At the DFT (r2SCAN) level, TiTa2NbN4 (P2/m) (at 3 GPa) shows a near-Fermi-level density of states (DOS, window half-width ≈ 0.2 eV) of 0.421 states/eV per atom.